Computed values

[PBEsol on HSE06 geometries] germanium, C-vacancy complex (C_Ge–v_Ge), at the measured lattice, charge -1, spin 1/2, about Cs symmetry, nucleus: Ge with 1 C at 1.99 Å and 3 Ge at 2.48 to 2.51 Å, 1.99 Å from the atom with the most spin, mean of 3 alike (remark: sensitive to the k-mesh): spin-up minus spin-down electron count in the atom's Voronoi cell = 0.003 electrons
[r2SCAN] Ti in P63/mmc, Sn on Ti's site at the top of the slip by 1/3[-12-10] on (10-10) (remark: this method probably overstates the magnetism): μ(Sn) at the nearest site to the fault plane = 0.02 Bohr magnetons, μ(Sn) far from the fault = 0.00 Bohr magnetons